DFT results

ωB97M-V/SMD//B3LYP-D4 run on intermediate that forms when the Cl⁻ ion cleaves the Ti–O bond of an aqueous Ti(OH)3-OTi(OH)3 cluster representing TiO2, 3 further explicit waters, etchant at 1 mol/L, a path on which the metal first binds the new group; at this point: with the bond whole and a new group other than water on the metal finished: Ti-Cl Wiberg bond order (new bond) = 0.53